compound & system & functional & force pulling the AlF back (at 86.9 fs) [eV/Å] & force pulling the AlF back (at 116.44 fs) [eV/Å] \\
\hline
AlN(10-10) slab whose top Al atoms each carry one F and whose top N atoms each carry one H & recoil ejection of AlF from the surface, kick along the outward normal to the group AlF as a whole, which has 3 Al-N bonds to the surface and whose Al lies 1.56 Å below the highest atom, 0.93 nm² cell at 0 K, one trajectory after a recoil of 14.74 eV & r2SCAN molecular dynamics & 0.52 & 0.17 \\